| crystal | symmetry | system | method | remark | result | measured |
|---|---|---|---|---|---|---|
| BaAu2SnSeS3 | P1 | - | r²SCAN+rVV10 and r²SCAN | - | maximum e33 over all directions 0.13 C/m²; largest longitudinal piezoelectric charge coefficient 8.0 pC/N; highest shear-mode piezoelectric charge coefficient 14.0 pC/N; absolute value of the hydrostatic piezoelectric charge coefficient 1.2 pC/N; maximum g33 over all directions 71.1 mV m/N; maximum piezoelectric coupling k² for the thickness mode 0.4 % | - |
| RbCON4H | P-1 | - | r²SCAN | - | specific heat at constant volume at 298 K 0.602 J g⁻¹ K⁻¹ | - |
| t-ZrO2 | - | - | r²SCAN | - | mean linear CTE at room temperature 10.7 ppm/K; mean αL (300–1000 K) 11.9 ppm/K; full-QHA average linear expansion coefficient α at room temperature 11.6 ppm/K; Gruneisen constant at room temperature 2.03; thermal pressure coefficient γV at room temperature 5.6 MPa/K; ZPE-induced relative change in equilibrium volume 0.72 % of volume | linear thermal expansion coefficient 10.5 10⁻⁶/K (tetragonal, 273 to 1273 K) |
| calcium iridium silicide Ca3Ir4Si4 | I-43m | - | PBEsol with spin–orbit coupling | - | energy below which phonons contribute half of the electrical resistivity at 77 K 12 meV | - |
| cubic spinel ZnIn2O4 | - | at a temperature of 300 K | r²SCAN | - | lattice thermal conductivity (kL) 18 W/mK; kL (no isotope scattering) 18 W/mK; κ_lat (grain size 100 nm) 7.9 W/mK; thermal diffusivity α (lattice only) 6.9 mm²/s; CV 2.62 MJ/(m³ K); anharmonic linewidth/frequency (heat-capacity-weighted, %) 1.5 | - |
| strontium calcium copper fluoride SrCaCuF6 | P-31c | - | r²SCAN | without LO-TO splitting | highest-frequency Γ mode without LO–TO splitting 461 cm^-1 | - |
| barium tin phosphide Ba4SnP4 | P42/nmc | at a temperature of 600 K | r²SCAN+rVV10 | - | upper cut-off frequency enclosing 50% of the integrated spectral thermal conductivity κ(ω) 28 cm^-1; upper cut-off frequency enclosing 90% of the integrated spectral thermal conductivity κ(ω) 67 cm^-1 | - |
| calcium indium oxide Ca3In2O6 | Pmc21 | - | r²SCAN | signs depend on the cell's orientation | second harmonic generation (SHG) coefficient d33 0.78 pm/V; second harmonic generation (SHG) coefficient d31 -0.09 pm/V; second harmonic generation (SHG) coefficient d32 -0.09 pm/V | - |